{"formula": "triclinic Al5 Cu1 S4 Te4", "sg": "P1, no. 1", "xc": "the study of doping limits (r²SCAN+rVV10, against HSE06's band edges)", "p-type doping limit above the valence-band top [eV]": 0.93, "n-type doping limit below the conduction-band bottom [eV]": 0.97, "lower doping limit [eV]": 0.93}
{"formula": "tetragonal ordered Na0.5Li0.5Mg2GaTe4", "sg": "P-42m, no. 111", "xc": "the study of doping limits (r²SCAN+rVV10, against HSE06's band edges)", "p-type doping limit above the valence-band top [eV]": 1.01, "n-type doping limit below the conduction-band bottom [eV]": 1.06, "lower doping limit [eV]": 1.01}
{"formula": "monoclinic O2 Sb1 Tl1", "sg": "C2/c, no. 15", "xc": "the study of doping limits (r²SCAN+rVV10, against HSE06's band edges)", "p-type doping limit above the valence-band top [eV]": 0.52, "n-type doping limit below the conduction-band bottom [eV]": -0.12, "lower doping limit [eV]": -0.12}
{"formula": "CdIn2Se4", "sg": "R-3m", "xc": "the study of doping limits (r²SCAN+rVV10, against HSE06's band edges)", "p-type doping limit above the valence-band top [eV]": 0.81, "n-type doping limit below the conduction-band bottom [eV]": -0.39}
{"formula": "rhombohedral ordered Ga0.5Al0.5Sb", "sg": "R3m, no. 160", "xc": "the study of doping limits (r²SCAN, against HSE06's band edges)", "p-type doping limit above the valence-band top [eV]": -0.69, "n-type doping limit below the conduction-band bottom [eV]": -0.36}
{"formula": "NaCd2GaTe4", "sg": "Pmn21", "xc": "the study of doping limits (r²SCAN, against HSE06's band edges)", "p-type doping limit above the valence-band top [eV]": 0.71, "n-type doping limit below the conduction-band bottom [eV]": 0.38}
{"formula": "orthorhombic CuI (copper iodide)", "sg": "Pnma, no. 62", "xc": "the study of doping limits (r²SCAN, against HSE06's band edges)", "p-type doping limit above the valence-band top [eV]": -0.35, "n-type doping limit below the conduction-band bottom [eV]": 2.01}
{"formula": "tetragonal Ge1 Li1 N4 V1 Zn1", "sg": "I-4, no. 82", "xc": "the study of doping limits (r²SCAN+rVV10, against HSE06's band edges)", "p-type doping limit above the valence-band top [eV]": 1.80, "n-type doping limit below the conduction-band bottom [eV]": 0.30, "lower doping limit [eV]": 0.30}
{"formula": "orthorhombic ordered Cd0.5Zn0.5Se0.5S0.5", "sg": "Pna21, no. 33", "xc": "the study of doping limits (r²SCAN+rVV10, against HSE06's band edges)", "p-type doping limit above the valence-band top [eV]": -0.29, "n-type doping limit below the conduction-band bottom [eV]": -0.37, "higher doping limit [eV]": -0.29}
{"formula": "ZnGeF6", "sg": "R-3", "xc": "the study of doping limits (r²SCAN, against HSE06's band edges)", "p-type doping limit above the valence-band top [eV]": 0.50, "n-type doping limit below the conduction-band bottom [eV]": 0.35}
{"formula": "tetragonal Ba2 Hf1 Se4", "sg": "P42/ncm, no. 138", "xc": "the study of doping limits (r²SCAN, against HSE06's band edges)", "p-type doping limit above the valence-band top [eV]": 0.32, "n-type doping limit below the conduction-band bottom [eV]": -1.14}
{"formula": "alpha-SnS", "sg": "Pnma", "xc": "the study of doping limits (r²SCAN+rVV10, against HSE06's band edges)", "p-type doping limit above the valence-band top [eV]": -0.44, "n-type doping limit below the conduction-band bottom [eV]": 0.08}
{"formula": "tetragonal Ca1 Sn1 Te2", "sg": "P4/mmm, no. 123", "xc": "the study of doping limits (r²SCAN+rVV10, against HSE06's band edges)", "p-type doping limit above the valence-band top [eV]": -0.85, "n-type doping limit below the conduction-band bottom [eV]": 0.36}
{"formula": "monoclinic Ba3 K1 Mg1 N8 Ta3", "sg": "P21/c, no. 14", "xc": "the study of doping limits (r²SCAN, against HSE06's band edges)", "p-type doping limit above the valence-band top [eV]": 1.67, "n-type doping limit below the conduction-band bottom [eV]": 0.97, "lower doping limit [eV]": 0.97}
{"formula": "HfSn3O8", "sg": "P2/c", "xc": "the study of doping limits (r²SCAN, against HSE06's band edges)", "p-type doping limit above the valence-band top [eV]": 0.92, "n-type doping limit below the conduction-band bottom [eV]": -1.26}
{"formula": "Ba11Sb4Te5", "sg": "Cc", "xc": "the study of doping limits (r²SCAN+rVV10, against HSE06's band edges)", "p-type doping limit above the valence-band top [eV]": 0.67}
{"formula": "orthorhombic K3 Nb2 O9 Ta1", "sg": "Cmm2, no. 35", "xc": "the study of doping limits (r²SCAN, against HSE06's band edges)", "p-type doping limit above the valence-band top [eV]": 0.98, "n-type doping limit below the conduction-band bottom [eV]": -1.18}
{"formula": "tetragonal La2 O4 Zn1", "sg": "P42/ncm, no. 138", "xc": "the study of doping limits (r²SCAN, against HSE06's band edges)", "p-type doping limit above the valence-band top [eV]": -0.21}
{"formula": "tetragonal ordered In0.8Ga0.2As", "sg": "I-4, no. 82", "xc": "the study of doping limits (r²SCAN+rVV10, against HSE06's band edges)", "p-type doping limit above the valence-band top [eV]": -0.62, "n-type doping limit below the conduction-band bottom [eV]": -1.00}
{"formula": "trigonal Cu2 P2 Th1", "sg": "P-3m1, no. 164", "xc": "the study of doping limits (r²SCAN, against HSE06's band edges)", "p-type doping limit above the valence-band top [eV]": -0.34, "n-type doping limit below the conduction-band bottom [eV]": -0.78}
{"formula": "monoclinic Al6 P4 Se8 Si1 Zn3", "sg": "P2, no. 3", "xc": "the study of doping limits (r²SCAN, against HSE06's band edges)", "p-type doping limit above the valence-band top [eV]": 1.07, "n-type doping limit below the conduction-band bottom [eV]": 1.13, "lower doping limit [eV]": 1.07}
{"formula": "La3YO5Te", "sg": "P3m1", "xc": "the study of doping limits (r²SCAN, against HSE06's band edges)", "p-type doping limit above the valence-band top [eV]": -0.65, "n-type doping limit below the conduction-band bottom [eV]": 0.20}
{"formula": "orthorhombic Mg19 Os1 S20", "sg": "Pmmm, no. 47", "xc": "the study of doping limits (r²SCAN+rVV10, against HSE06's band edges)", "p-type doping limit above the valence-band top [eV]": -1.58, "n-type doping limit below the conduction-band bottom [eV]": 2.59}
{"formula": "monoclinic As4 Ga12 P7 Sb1", "sg": "Cm, no. 8", "xc": "the study of doping limits (r²SCAN+rVV10, against HSE06's band edges)", "p-type doping limit above the valence-band top [eV]": -1.16, "n-type doping limit below the conduction-band bottom [eV]": 0.00}
{"formula": "wurtzite-derived zinc silicon nitride", "xc": "the study of doping limits (r²SCAN, against HSE06's band edges)", "p-type doping limit above the valence-band top [eV]": 1.44, "n-type doping limit below the conduction-band bottom [eV]": 0.75}
{"formula": "trigonal B1 Mo1 Te3", "sg": "P-3m1, no. 164", "xc": "the study of doping limits (r²SCAN+rVV10, against HSE06's band edges)", "p-type doping limit above the valence-band top [eV]": -0.99, "n-type doping limit below the conduction-band bottom [eV]": -0.48}
{"formula": "tetragonal O6 Pb1 Sr1 Ti2", "sg": "I4mm, no. 107", "xc": "the study of doping limits (r²SCAN, against HSE06's band edges)", "p-type doping limit above the valence-band top [eV]": 0.79, "n-type doping limit below the conduction-band bottom [eV]": 0.44}
{"formula": "wurtzite MgSe", "sg": "P63mc", "xc": "the study of doping limits (r²SCAN, against HSE06's band edges)", "p-type doping limit above the valence-band top [eV]": 0.24, "n-type doping limit below the conduction-band bottom [eV]": -0.66, "higher doping limit [eV]": 0.24}
{"formula": "monoclinic Ca1 La2 O6 Pd1", "sg": "P21/c, no. 14", "xc": "the study of doping limits (r²SCAN, against HSE06's band edges)", "p-type doping limit above the valence-band top [eV]": 0.96, "n-type doping limit below the conduction-band bottom [eV]": 1.36, "lower doping limit [eV]": 0.96}
{"formula": "rhombohedral ordered In0.5Ga0.5Te", "sg": "R3m, no. 160", "xc": "the study of doping limits (r²SCAN+rVV10, against HSE06's band edges)", "p-type doping limit above the valence-band top [eV]": -0.84, "n-type doping limit below the conduction-band bottom [eV]": -0.27}
{"formula": "monoclinic Al8 Sb2 Te9", "sg": "P21, no. 4", "xc": "the study of doping limits (r²SCAN, against HSE06's band edges)", "p-type doping limit above the valence-band top [eV]": 0.80, "n-type doping limit below the conduction-band bottom [eV]": 0.37, "lower doping limit [eV]": 0.37}
{"formula": "rhombohedral Hg1 Mo2 Te4", "sg": "R-3m, no. 166", "xc": "the study of doping limits (r²SCAN+rVV10, against HSE06's band edges)", "p-type doping limit above the valence-band top [eV]": 0.23, "n-type doping limit below the conduction-band bottom [eV]": -0.80}